Calculated properties

According to GFN1-xTB (tight binding), rock-salt AgBr [Fm-3m, No. 225] (initial structure: rock salt) has a K<sub>0</sub> of 55 GPa. Experiment gives it a bulk modulus of 40.6 GPa.
At the SevenNet-l3i5+D3(BJ) (machine-learned potential) level, C5 Ge1 Si4 [R3m, No. 160] shows a K<sub>0</sub> of 215 GPa.
At the GGA-PBE level, Fe [Fm-3m, No. 225] (remark: doubtful) shows a K<sub>0</sub> of 285 GPa. In experiments on Fe (Im-3m), the bulk modulus is 160 GPa (approximate value).
At the PET-MAD-S 1.6 (machine-learned potential) level, Zn2InN [Cmcm] shows a K<sub>0</sub> of 74 GPa.
According to r2SCAN meta-GGA, Al3 Cu1 [P4/mmm, No. 123] has a K<sub>0</sub> of 106 GPa.
At the GGA-PBE level, Hf2 I1 P1 Si2 [P4mm, No. 99] shows a K<sub>0</sub> of 54 GPa.
At the PET-OMat-S+D3(BJ) (machine-learned potential) level, Al3 As2 Sb1 [P3m1, No. 156] shows a K<sub>0</sub> of 65 GPa.
At the MACE-MPA-0 (machine-learned potential) level, C3 Ge1 Sn4 [P-43m, No. 215] shows a K<sub>0</sub> of 102 GPa.
At the GGA-PBEsol level, Ga1 In1 Sb2 [P3m1, No. 156] shows a K<sub>0</sub> of 46 GPa.
According to PET-OMat-S (machine-learned potential), Fe5 Ni3 [C2, No. 5] has a K<sub>0</sub> of 158 GPa.
According to MACE-MPA-0 (machine-learned potential), hcp Sc [P6<sub>3</sub>/mmc, No. 194] has a K<sub>0</sub> of 39 GPa. In the lab, it shows a bulk modulus of 56.7 GPa (α, hcp, 300 K).
At the PET-OMAD-S (machine-learned potential) level, Ag1 Au1 Ga4 [Pmn2<sub>1</sub>, No. 31] (remark: doubtful: it relaxed to a cell whose proportions differ from the given one's by over 8%) shows a K<sub>0</sub> of 75 GPa.